We ran PBEsol+D3(BJ) on ordered Cd₀.₁₂₅Hg₀.₃₇₅Mg₀.₅S₀.₂₅Se₀.₇₅ (Cm) (-2% uniaxial deformation along [010]) and found that its directionally averaged hole effective mass (harmonic mean) is 0.224 m_0.

When alpha-WCl₆ (at p = 4.5 GPa) is calculated with vdW-DF-C09, the directionally averaged hole effective mass (harmonic mean) is 0.571 m_0.